Simulation summary

When trimethylsiloxy-functionalized α-cristobalite SiO2(101) (2.4 OSiMe3 and 2.4 OH per nm²) with adsorbed GaCl3 (coverage 0.61 × 10¹⁴ cm⁻², molecular state) is calculated with rev-vdW-DF2//r2SCAN+rVV10 (remark: not checked against measurements; distant slab atoms move, so it may depend on the cell's size; one of several forms of this termination; counts from the monomer, though the vapour can be largely dimers), the E_ads (negative for stable adsorption) is -0.93 eV.